compound; space group; system; method; result
AlYbSrLiSbSe2; P63/mmc, hexagonal; -; r2SCAN meta-GGA; "D_calc 5.20 g/cm³; ΔE vs. competing phases 43 meV atom⁻¹; atomization energy per atom 3.85 eV/atom"
BiSbSe3; R3m, rhombohedral; neutral Sb vacancy, Sb-rich growth conditions; r²SCAN+rVV10; formation energy 1.43 eV
Sc3O4F; Cmc21, orthorhombic; -; derived from the study of a defect (r²SCAN, against HSE06's band edges), and from the study of self-trapping (r²SCAN, with the carrier's self-interaction removed); hole-to-proton replacement energy -1.79 eV
Nb4Cu4BiLiCs10Te20; C2, monoclinic; -; r²SCAN+rVV10; "D_calc 5.00 g/cm³; ΔE vs. competing phases 39 meV atom⁻¹; atomization energy per atom 3.44 eV/atom"